[optB88-vdW//rev-vdW-DF2] the reaction Ni(tmeda)Cl2* + BH2* → Ni(tmeda)Cl* + BH2Cl* on Ni(111), tmeda: tetramethylethylenediamine (remark: the same calculation in rev-vdW-DF2 missed its lab check; the path may rise further; the barrier may be far too high, as the path may not begin at the reactant's lowest pose; only an estimate, as no saddle converged): ΔE‡ from the separately adsorbed reactants = 0.30 eV
[HSE06-D3//r2SCAN+rVV10] SiH4 adsorbate on the clean (110) face of rutile-structured SnO2, undissociated, 0.78 molecules/nm² (remark: not checked against measurements; depends on the slab's thickness; at best metastable, as a reacted form is lower in r2SCAN+rVV10): energy of adsorption, negative when adsorption is favorable = -0.68 eV
[rev-vdW-DF2//r2SCAN+rVV10] silanol-terminated SiO2(101) in the α-cristobalite structure, αOH = 4.9 OH/nm² (single silanols only), reaction O-Hf(NEtMe)3* + MeNH2 → O-Hf(NHMe)(NEtMe)2* + HNEtMe (co-reactant's ligand exchange; following O-H* + Hf(NEtMe)4 → O-Hf(NEtMe)3* + HNEtMe; the grafted Hf is bonded to one O and one OH of the surface), in-plane supercell area 1.63 nm² (remark: not checked against measurements; includes a rearrangement after desorption; other bonds change too): desorption energy E_des (gaseous product) = -0.45 eV
[r2SCAN+rVV10] OH-terminated a-WO3 (4.1 OH/nm²) as a model for tungsten native oxide, reaction aniline → NHPh* + H* (by N-H scission), in-plane cell area 1.46 nm² (remark: one patch of a glass that a learned potential made): dTS(H–O) of the bond formed in the reaction = 1.12 Å, dTS(N–W) of the bond formed in the reaction = 2.13 Å, N–H separation at the saddle point for the bond that breaks = 1.39 Å, lower limit of the transition-state imaginary frequency = 815 1/cm
[r2SCAN+rVV10] wurtzite AlN co-doped with Zn (16.7% of cation sites) and Ge (16.7% of cation sites), stress-free, Al32Zn8Ge8N48 SQS supercell, one configuration (remark: this method missed its lab check): high-frequency relative permittivity ε∞ perpendicular to c = 4.68, electronic dielectric constant along [0001] = 4.87
[r2SCAN+rVV10] H2O on clean α-Al2O3(1-102), undissociated, 0.82 molecules/nm²: shortest bond length between an O atom of the adsorbate and an Al atom of the surface = 1.92 Å, shortest hydrogen bond (O-H···O), adsorbate H to acceptor = 1.54 Å, largest O-H bond length change upon adsorption = 0.084 Å
[DFT-r2SCAN] amorphous InGaZnO4 of low density (5.53 g/cm³), O atom (bonded to 2 Ga and 1 Zn; 3.38 Å from the defect) at interstitial H (charge -1; as a hydroxyl; nearest metals Zn at 2.4 Å, Zn at 2.4 Å, Ga at 2.5 Å, In at 2.9 Å and Ga at 2.9 Å) (remark: such values missed their lab check; a learned potential made the glass; metals trap two of the electrons, and in HSE06 such forms are almost never as stable as charge +1; includes a lasting rearrangement of the glass): C_Q(¹⁷O) = 5.51 MHz, electric field gradient asymmetry parameter = 0.53
[DFT-PBEsol] clean, 2×1-reconstructed (001) face of silicon, band of the bend of SiH bonded to C and two Cl (2 modes per cell) at the reacting site after the step SiH2Cl2(g) → SiHCl2* + H* (at the two atoms of one dimer (bare Si and bare C)), 2.4 nm² per periodic cell (remark: not checked against measurements; the product may have lower forms): IR intensity per cell with the field normal to the surface = 34 km/mol
[r2SCAN+rVV10//rev-vdW-DF2] NH3* dissociation to NH2* and H* on the Ru(0001) surface with 1.9 preadsorbed EtCp ligands per nm², slab cell with a surface area of 1.59 nm² (remark: the same calculation in rev-vdW-DF2 missed its lab check on clean surfaces' barriers): activation barrier relative to the adsorbed reactant = 1.17 eV, reverse activation energy relative to the separately adsorbed products = 1.55 eV, apparent activation barrier, referenced to the gas-phase reactant = 0.27 eV
[optB88-vdW//rev-vdW-DF2] SiClF3 on the mixed cobalt/silicon-terminated CoSi (100) surface (remark: the same calculation in rev-vdW-DF2 missed its lab check): Ead (negative = bound) = -0.48 eV, energy of formation from HF(g), SiH4(g), HCl(g) and H2(g) = -5.30 eV
[DFT-r2SCAN] SiC (F-43m), substitutional P solute on the C site at a coherent (111) twin boundary, rotation twin, q = +1: phosphorus Bader net charge at the nearest site to the fault plane = -2.17 e, nearest-neighbor distance of P on the site nearest the fault plane = 2.144 Å, Q_Bader(P), far from the fault = -2.18 e, P nearest-neighbour distance far from the fault plane = 2.144 Å
[PBEsol ΔSCF on r2SCAN+rVV10 geometries] clean (111) surface of copper, Cl atom (bonded to Mo, and to Cu of the surface; one of 2 alike) of intact adsorbed MoOCl4, coverage 1.14 × 10¹⁴ cm⁻² (remark: its lab check passed, but had no case like this; at best metastable, as a reacted form is lower): Cl 2p3/2 core-electron binding energy (CEBE) from EF on a scale anchored to one measured line = 198.62 eV
[PBEsol ΔSCF on r2SCAN+rVV10 geometries] clean (110) surface of molybdenum, surface Mo atom (bonded to H and 10 Mo; level with the adsorbate-free surface's top heavy atom; one of 4 alike) beside reacted SiH2I2 (split into Si (on Mo), 2 × H (on Mo) and 2 × I (on Mo)), coverage 0.89 × 10¹⁴ cm⁻² (remark: its lab check passed, but had no case like this; other products may be lower): Mo 3d5/2 core-electron binding energy (CEBE) from EF on a scale anchored to one measured line = 227.72 eV, Mo 3d5/2 relative binding energy (substrate line set to zero) = -0.17 eV
[PBEsol ΔSCF on r2SCAN+rVV10 geometries] clean m-HfO2(-111), Cl atom (in Cl2Hf; bonded to Hf, and to Hf of the surface) of the adsorbed product of the step HfCl3* → HfCl2* + Cl* (earlier: HfCl4 dissociates at its bond to Cl), coverage 0.76 × 10¹⁴ cm⁻² (remark: its lab check passed, but had no case like this; the product may have lower forms): Cl 2p3/2 BE (vs. E_vac of the adsorbate-free surface, one-point calibration to experiment) = 203.80 eV
[r2SCAN + dilute-defect thermodynamics] PdSi (Pnma), Si excess of 0.2 at.% (remark: this method missed its lab check on diffusion in compounds; a lower path may exist): apparent activation energy for diffusion parallel to c by the Pd vacancy mechanism at 300 °C, formation and migration energies combined = 2.38 eV, total effective activation energy Qc for diffusion parallel to the c axis by the Pd antisite/vacancy defect pair at 300 °C, sum of formation and migration terms = 5.93 eV, total effective activation energy Qc for diffusion parallel to the c axis by the Si antisite/vacancy defect pair at 300 °C, sum of formation and migration terms = 2.07 eV, effective Ea of diffusion by the divacancy mechanism at 300 °C, c direction, sum of formation and migration energies = 2.43 eV
[harmonic transition-state theory on RPBE//rev-vdW-DF2] Br loss from SiBrCl2* to give SiCl2* and Br* on the Si-terminated (10-11) facet of hexagonal-phase MoSi2 (remark: the surface itself rearranges): log10 of the forward rate constant in s⁻¹ at 200 °C = 9.3, log10 of the forward rate constant in s⁻¹ at 300 °C = 9.9, log10 of the forward rate constant in s⁻¹ at 400 °C = 10.3, log₁₀(k_−1/s⁻¹), reverse step, per site with θ = 1 for each reacting adsorbate, T = 300 °C = 4.2
[r2SCAN+rVV10] polar o-phase of HfO2 (Pca2_1) with Si substituting 3.12% of the cations and 1.56% of the O sites left vacant without charge compensation, stress-free, Hf31SiO63 SQS supercell, one configuration: effective coordination number (ECN) of Si = 5.4, mean bond distance of Si to its bonded neighbours = 1.809 Å, effective coordination number (ECN) of Hf = 6.6, mean bond distance of Hf to its bonded neighbours = 2.127 Å, effective coordination number (ECN) of O = 3.3, mean bond distance of O to its bonded neighbours = 2.107 Å
[r2SCAN with HSE06 band edges] ZrO2 (P42/nmc), interstitial Ag, with the pure elements as reservoirs (remark: a lower state may be missing; not checked against measurements): defect formation energy at mid-gap = 4.80 eV, favoured charge state with the Fermi energy at the middle of the band gap = 1 e
[r2SCAN+rVV10] amorphous Si3N4 with 4.3 NH2 and 4.3 NH per nm², reaction C3H8Cl2NSi* + H* → C3H9Cl2NSi at a full inhibitor layer of trichloro(propyl)silane (bound by Si(nPr)Cl3 + H* → SiC3H7Cl2* + HCl; 2.6 per nm²), 1.16 nm² cell (remark: this method missed its lab check on layers' densities and losses; its edge-sharing tetrahedra may be unusually reactive; one patch of a glass that a learned potential made; the slab has a lower form): energy barrier = 2.75 eV
[a collision-limit estimate on ωB97M-V//PBE0-D3(BJ)] gas-phase reaction ZrMeCl3 → ZrMeCl2 + Cl (remark: not checked against measurements): upper bound on log10(k∞/s⁻¹) at 200 °C = -37.2, upper bound on log10(k∞/s⁻¹) at 300 °C = -27.6, upper bound on log10(k∞/s⁻¹) at 400 °C = -20.9
[DFT-r2SCAN] In-Ga-O in the amorphous phase (In:Ga at. ratio 3:1), O atom (bonded to 3 In and 1 Ga; 2.70 Å from the defect) at interstitial H (charge -1; as H on metal; nearest metals In at 1.9 Å, In at 2.0 Å, Ga at 3.0 Å, In at 3.1 Å and In at 3.4 Å) (remark: not checked against measurements; a learned potential made the glass; usually not the lowest form at this charge; includes a lasting rearrangement of the glass; without the cell's charged background, about 0.2 eV higher per unit of positive charge; with the core hole its sign may differ): O 1s binding energy shift without final-state effects, relative to the O average in the defect-free film = 0.55 eV, initial-state contribution to the O 1s binding energy shift, referenced to the same atom with no defect present = -0.04 eV